formula; symmetry; method; remark; energy of formation [eV per atom]
orthorhombic La2HfTiO7; Imma; PBEsol; doubtful: it includes the strain energy of another functional's geometry; -3.47
monoclinic BaAu2PbO4; C2/m; PW91; doubtful: it includes the strain energy of another functional's geometry; -1.07